Within r²SCAN, Co₂Mg₃Nd₄ (P2/m) (remark: 4f moments left out; the magnetic order is undecided) is found to have a net spin moment of 0.00 μ_B/atom.